Calculated properties

## ordered CaTlSBr0.5Cl0.5 (Pm)
PET-OMat-S (machine-learned potential) results
remark: doubtful: it includes the strain energy of another functional's geometry
ΔH_mix relative to CaTlSCl (R3m) and CaTlSBr (R3m): 0.052 meV/atom